Within HSE06, a LiBa2Cu3O6(111) slab (#69) (O-terminated, with LiCu2O3 beneath, from the bulk band edges) is found to have an electron affinity (EA) of 3.71 eV.